Calculations on monoclinic Ba2In2O5 (C2/m, #12) (temp. 300 K) with DFT-r2SCAN yield an a-axis phonon thermal conductivity κph of 2.9 W/m-K, a lattice thermal conductivity along the b axis of 3.6 W/m-K and a LTC along the c-axis of 2.8 W/m-K.
Calculations on 15R-SZn (temp. 300 K) with DFT-r2SCAN yield a lattice component of thermal conductivity (κl) of 33 W/m-K, a phonon thermal conductivity of the isotopically pure crystal of 36 W/m-K, a phonon thermal conductivity κph in grains of size 100 nm of 9.9 W/m-K, a lattice thermal diffusivity (D_lat) of 17 mm²/s, an isochoric heat capacity per unit volume of 1.91 MJ/(m³ K) and a heat-capacity-weighted anharmonic phonon linewidth as a percentage of frequency of 1.8. Experimentally, SZn (cubic, F-43m) has a thermal conductivity of 27 W/(m K) (single crystal, undoped).
Calculations on YbBr2 (Pbcn) (at 300 K) with r2SCAN+rVV10 yield an a-axis phonon thermal conductivity κph of 0.75 W/m-K, a lattice thermal conductivity along the b axis of 0.82 W/m-K and a LTC along the c-axis of 0.88 W/m-K.
With r2SCAN+U, we obtain for rhombohedral Ni5O15Sr6 (R32, #155) (temp. 600 K) a lattice component of thermal conductivity (κl) of 1.5 W/m-K, a phonon thermal conductivity of the isotopically pure crystal of 1.5 W/m-K, a phonon thermal conductivity κph in grains of size 100 nm of 1.4 W/m-K, a lattice thermal diffusivity (D_lat) of 0.48 mm²/s, an isochoric heat capacity per unit volume of 3.12 MJ/(m³ K) and a heat-capacity-weighted anharmonic phonon linewidth as a percentage of frequency of 7.8.
With DFT-r2SCAN, we obtain for orthorhombic F6O9Si2TiY4 (Cmcm, #63) (temp. 300 K) a lattice component of thermal conductivity (κl) of 4.4 W/m-K, a phonon thermal conductivity of the isotopically pure crystal of 4.4 W/m-K, a phonon thermal conductivity κph in grains of size 100 nm of 3.2 W/m-K, a lattice thermal diffusivity (D_lat) of 1.8 mm²/s, an isochoric heat capacity per unit volume of 2.46 MJ/(m³ K) and a heat-capacity-weighted anharmonic phonon linewidth as a percentage of frequency of 1.9.
Calculations on orthorhombic LaTe3Y (Cmcm, #63) (temp. 300 K) with r2SCAN+rVV10 yield an a-axis phonon thermal conductivity κph of 1.9 W/m-K, a lattice thermal conductivity along the b axis of 1.0 W/m-K and a LTC along the c-axis of 1.3 W/m-K.
With DFT-r2SCAN, we obtain for monoclinic CaO8Te3 (C2/c, #15) (temp. 300 K) an a-axis phonon thermal conductivity κph of 3.8 W/m-K, a lattice thermal conductivity along the b axis of 2.7 W/m-K and a LTC along the c-axis of 5.4 W/m-K.
With DFT-r2SCAN, we obtain for Ca2SnO4 (Imma) (at 300 K) a lattice component of thermal conductivity (κl) of 13 W/m-K, a phonon thermal conductivity of the isotopically pure crystal of 13 W/m-K, a phonon thermal conductivity κph in grains of size 100 nm of 7.0 W/m-K, a lattice thermal diffusivity (D_lat) of 5.6 mm²/s, an isochoric heat capacity per unit volume of 2.26 MJ/(m³ K) and a heat-capacity-weighted anharmonic phonon linewidth as a percentage of frequency of 1.2.